DFT results

adsorbed layer of I atoms on Ir(111) (1.03 nm² cell) was studied in rev-vdW-DF2, where its work function (3.9 per nm²) equals 4.31 eV, its mean Bader charge per adsorbate (3.9 per nm²) equals 0.00 e, its work function (4.8 per nm²) equals 4.37 eV, its mean Bader charge per adsorbate (4.8 per nm²) equals -0.03 e, its work function (5.8 per nm²) equals 4.55 eV and its mean Bader charge per adsorbate (5.8 per nm²) equals -0.04 e.
Within r²SCAN+rVV10, wurtzite-type GaN with magnesium substituted on 8.33% and titanium on 8.33% of the cation sites ((0001) film at +2% biaxial strain, one quasi-random Ga40Mg4Ti4N48 cell) is found to have an effective coordination number of Ga of 4.0, a mean bond length of Ga of 1.963 Å, an effective coordination number of Mg of 4.0, a mean bond length of Mg of 2.072 Å, an effective coordination number of Ti of 3.9 and a mean bond length of Ti of 1.943 Å.